{"formula": "a (111) superlattice of perovskite SrTiO3 and BaZrO3", "case": "3 and 1 cation planes in turn, stress-free", "xc": "LDA", "remark": "not checked against measurements", "ΔE_f w.r.t. 0.75 SrTiO3 + 0.25 BaZrO3 (both perovskite) [meV per formula unit]": 114.5}